Simulation summary

| Crystal | Space group | Case | Theory | Distance from the Co atom to its nearest neighbour, S (charge +2) [Å] | Distance from the Co atom to its nearest neighbour, Zn (charge +1) [Å] |
|---|---|---|---|---|---|
| zinc-blende ZnS | F-43m | interstitial Co | DD-RSH-CAM | 2.33 | 2.53 |